DFT results

We ran r²SCAN on a Ga–Ga defect pair (Ga_Ti–Ga_Ti) in rutile TiO₂ (charge -2) (remark: such values missed their lab check, which had only other elements) and found that its initial-state Ti 2p core-level binding-energy shift relative to the perfect crystal, averaged over 2 atoms 3.1 Å from the defect center is -0.20 eV and its initial-state Ti 2p core-level binding-energy shift relative to the perfect crystal, averaged over 2 atoms 4.4 Å from the defect center is -0.03 eV.